DFT-PBEsol gives S replacing Al at the Σ11(113)[1-10] symmetric tilt GB of L1_2-Al3Sc (one impurity atom per 1.11 nm²) (remark: not checked against measurements) a segregation energy at the most stable site, relative to a substitutional site in bulk Al3Sc (negative = favorable segregation) of -0.85 eV.

DFT-r2SCAN gives Cu replacing Al at the coincidence heterointerface of Al3Sc(111) and the N-terminated (111) face of TiN (solute occupying the most compressed Al site, one per 0.87 nm², surface cells matched 1:4, rotated by 0°, TiN strained -3.4% and -3.4%) (remark: not checked against measurements; an idealized interface, with no sites tried inside the TiN) an energy of the segregated solute minus that of the solute on a substitutional site in bulk Al3Sc of 0.84 eV.

DFT-r2SCAN gives S on the Al site at the coincidence interface between Al3Sc(111) and Ta-terminated TaN(0001) in the WC structure (solute coverage 1 atom per 0.87 nm², 1:4 coincidence cell, 0° rotation, TaN strained -1.6% and -1.6%) (remark: not checked against measurements; an idealized interface, with no sites tried inside the TaN) a segregation energy at the most stable site, relative to a substitutional site in bulk Al3Sc (negative = favorable segregation) of -0.33 eV.

r2SCAN+rVV10 gives Si substituting for Sc at the coincidence interface of Al3Sc(111) with two sheets of graphene (substituting on the most compressed Sc site, one solute atom per 0.87 nm², matched at 3:16 surface cells, rotated by 30°, graphene strained by 1.8% and 1.8%) (remark: not checked against measurements; an idealized interface, with no sites tried inside the graphene) an energy of the segregated solute minus that of the solute on a substitutional site in bulk Al3Sc of -0.50 eV.

DFT-PBEsol predicts that Mn substitution for Sc at the coincidence-lattice interface between Al3Sc(111) and O-terminated α-quartz SiO2(0001) (solute coverage 1 atom per 0.87 nm², 3:4 coincidence cell, 30° rotation, SiO2 strained 1.7% and 1.7%) (remark: not checked against measurements; an idealized interface, with no sites tried inside the SiO2; the partner has distorted; a lower structure may exist) has a segregation energy at the most stable site, relative to a substitutional site in bulk Al3Sc (negative = favorable segregation) of -0.45 eV.